Simulation summary

The point defect Ti_Nb in tetragonal MgNbPd6 (space group P4/mmm) (1 out of 4) was studied in DFT (PBEsol), where its substitution energy equals -0.6 eV.
The point defect As_Se (next to 1 Bi and 5 Sb) in triclinic Bi2Sb4Se3Te6 (space group P1) (1 out of 6) was studied in optPBE-vdW (remark: doubtful: it includes the strain energy of another functional's geometry), where its substitution energy equals 1.2 eV.
Within DFT-LDA, the point defect F_O (6-fold site) in tetragonal Ca6TaO8 (space group I4/mmm) (1 out of 16) (remark: doubtful: it includes the strain energy of another functional's geometry) is found to have a substitution energy of 1.5 eV.
The point defect Nb_In in Bi2Te3-type indium(III) telluride (space group R-3m) (1 out of 14) was studied in r2SCAN meta-GGA (remark: doubtful: it includes the strain energy of another functional's geometry), where its substitution energy equals -0.2 eV.
La substituting for Ba (5-fold site) in Ba5Al5Si (space group P-6m2) (1 in 15) was studied in SevenNet-0 (machine-learned potential), where its substitution energy equals -0.2 eV.
Within DFT (PBEsol), the point defect Cl_O in orthorhombic SrScPO (space group Pmc21) (1 out of 8) is found to have a substitution energy of 3.4 eV.
The point defect Ta_Re in double perovskite Ba2CaReO6 (space group I4/m) (1 out of 4) was studied in PET-OMAD-S (machine-learned potential), where its substitution energy equals -4.8 eV.
Within HSE06 hybrid DFT, the point defect Se_As in monoclinic In4NP2As (space group Pm) (1 out of 4) (remark: doubtful: it includes the strain energy of another functional's geometry) is found to have a substitution energy of -0.9 eV.
Within r2SCAN meta-GGA, the point defect Mg_In in cubic Zr6AgIn (space group Pm-3) (1 out of 4) is found to have a substitution energy of 1.6 eV.
Within DFT-LDA, Ge substituting for As (site 1 of 2) in In2Ga2PAs3 (space group C2) (1 in 12) (remark: doubtful: it includes the strain energy of another functional's geometry) is found to have a substitution energy of 1.1 eV.
Within r²SCAN+D3(BJ), the point defect Ca_Ba in orthorhombic Ba2Ag3GaAl4 (space group C222) (1 out of 6) (remark: doubtful: it includes the strain energy of another functional's geometry) is found to have a substitution energy of 0.0 eV.
The point defect Mn_Cu in tetragonal CsCu4S3 (space group P4/mmm) (1 out of 16) was studied in DFT-LDA (remark: doubtful: it includes the strain energy of another functional's geometry), where its substitution energy equals -0.4 eV.
The point defect Sb_P in tetragonal Ni5InP (space group P4/mmm) (1 out of 4) was studied in DFT (PBEsol), where its substitution energy equals 2.5 eV.
The point defect P_Te in monoclinic Cs2PbTe2 (space group C2/c) (1 out of 12) was studied in r²SCAN+rVV10, where its substitution energy equals 2.1 eV.
Within r2SCAN meta-GGA, Pb substituting for In (site 3 of 3) in InAlP2 (space group Pm) (1 in 6) is found to have a substitution energy of 1.7 eV.
Within r2SCAN meta-GGA, the point defect Ni_Cu (next to 4 Cr and 8 Pt) in monoclinic CrPt4Cu3 (space group C2/m) (1 out of 12) (remark: doubtful) is found to have a substitution energy of 0.1 eV.